Simulation summary

Within revTPSS, a neutral sulfur self-interstitial in ordered Mg0.4Cd0.6S0.2Se0.8 [Cm] (vs. pure elements, 30 atoms/cell) (remark: doubtful: it includes the strain energy of another functional's geometry) is found to have an E_f of 0.9 eV.
Within MS-B86bl, a neutral vacant phosphorus site (site 4 of 6) in ordered In0.375Ga0.625P [Pmm2] (vs. pure elements, 32 atoms/cell) (remark: doubtful: it includes the strain energy of another functional's geometry) is found to have an E_f of 3.2 eV.
a (010)-oriented CaZnTeO5 surface [C2/c] (slab thickness = 9.2 Å) was studied in BEEF-vdW, where its VBM depth below vacuum equals 6.4 eV.
Mn6GeGa [Amm2] was studied in DFT (r2SCAN), where its net magnetic moment μ equals 1.5 Bohr magnetons per atom.
a (010)-oriented NaHClBr surface [Cm] (slab thickness = 4.4 Å) was studied in hybrid DFT (HSE06), where its VBM depth below vacuum equals 7.9 eV.
Within DFT-PBEsol, Sr3Sn5 [Cmcm] is found to have an elastic Debye temperature θ_D of 204.5 K.
Within SevenNet-l3i5 (machine-learned potential), a neutral vacant gallium site (next to 6 Ga and 6 Mo) in TiMo3Ga2C2 [P3m1] (vs. pure elements, 32 atoms/cell) is found to have an E_f of 1.9 eV.
Within r2SCAN+rVV10, Ti3Pt2NiSi3 [P3m1] is found to have an electron effective mass m* of 1.89 m_0.